DFT results

formula, symmetry, case, theory, E_f [eV per atom], experimental value
La2Ni2Si, I4/mmm, -, r²SCAN, -0.2, -
RaCuSi, #198, -, r²SCAN, -0.2, -
BaAl3, #2, spin polarisation off, r²SCAN, -0.2, -
beta-erbium dihydride, #225, -, r²SCAN, -0.8, formation enthalpy = -49 kcal/mol (298 K)
V2Si, #97, -, r²SCAN, -0.5, -
Li2CaO2, #164, -, r²SCAN, -2.5, -
Yb2Cu2In, #127, -, r²SCAN, -0.4, -
NiIn2, #140, -, r²SCAN, -0.1, -
Cs2Ta3SnSb4, R-3m, -, r²SCAN+rVV10, -0.4, -
K4MoO5, P-1, -, r²SCAN, -2.0, -
PtCdSi, F-43m, -, r²SCAN, -0.2, -
Be4WO7, #216, -, r²SCAN, -2.7, -
PtBe2, #227, -, GGA-PBE, -0.5, -
ErAl3C3, #194, -, r²SCAN, -0.5, -
TlBi(PO4)2, #6, -, r²SCAN+rVV10, -1.9, -
LuSnSbO6, P21/c, -, r²SCAN, -2.3, -